{"formula": "Li2GeCl6", "sg": "R-3, #148", "xc": "DFT (r2SCAN)", "calculated least direct gap [eV]": 3.30}
{"formula": "beryllium cobalt oxide (BeCoO2)", "sg": "I-42d, #122", "xc": "DFT (r2SCAN)", "magnetic moment [μB/atom]": 0.0}
{"formula": "V5Mo3CrSn intermetallic", "sg": "Cm, #8", "xc": "DFT-PBE", "magnetic moment [μB/atom]": 0.0}
{"formula": "sodium manganese gold oxide (Na3Mn2AuO6)", "sg": "C2/m, #12", "xc": "r2SCAN+U+rVV10", "density [g/cm³]": 5.65, "energy above competing phases [meV/atom]": 74}
{"formula": "double perovskite Ba2CaTeO6", "xc": "DD-r2SCANH with spin-orbit coupling", "calculated band gap [eV]": 6.6}
{"formula": "calcium rhodium arsenide (CaRh6As4)", "sg": "P-6m2, #187", "xc": "the RPA on formation and cohesion (on PBEsol's orbitals)", "cohesive energy by the RPA [eV per atom]": 4.79}
{"formula": "barium magnesium oxide (Ba3MgO4)", "sg": "P2_1/m, #11", "xc": "DFT (r2SCAN)", "formation energy [eV/atom]": -2.7}
{"formula": "Hg2HfF6", "sg": "R-3", "case": "no spin", "xc": "DFT (r2SCAN)", "formation energy [eV/atom]": -2.8}
{"formula": "Co2Fe2As3S5", "sg": "P1, #1", "xc": "DFT (r2SCAN)", "magnetic moment [μB/atom]": 0.1}
{"formula": "Ti3Nb3Sn2 intermetallic", "sg": "C222_1, #20", "xc": "DFT-PBE", "volume [Å³/atom]": 18}
{"formula": "nickel manganese fluoride (Ni2MnF8)", "sg": "P-1, #2", "xc": "r2SCAN+rVV10", "density [g/cm³]": 4.24, "energy above competing phases [meV/atom]": 84, "cohesive energy [eV/atom]": 4.25}
{"formula": "LaCuBi2 intermetallic", "sg": "P4/nmm, #129", "case": "compare: mixture", "xc": "DFT-PBEsol", "band gap in PBEsol [eV]": 0.00}
{"formula": "CsGaO2", "sg": "Cmce", "xc": "DFT (r2SCAN)", "density [g/cm³]": 5.06, "energy above competing phases [meV/atom]": -134, "cohesive energy [eV/atom]": 4.30}
{"formula": "BaPt2Al4Sn intermetallic", "sg": "P4mm, #99", "xc": "DFT (r2SCAN)", "volume [Å³/atom]": 21}
{"formula": "potassium yttrium iron oxide (K2Y2FeO5)", "sg": "P1, #1", "xc": "r2SCAN+U", "formation energy [eV/atom]": -2.7}
{"formula": "(SCl2F)(BF4)", "sg": "Cm, #8", "xc": "r2SCAN+D4", "magnetic moment [μB/atom]": 0.0}